Computed values

## gaseous AlFBr, name: bromofluoroaluminium
ωB97X-D3(BJ) results
Al-F distance: 1.654 Å
Al-Br distance: 2.256 Å
Br-Al-F angle: 119 degrees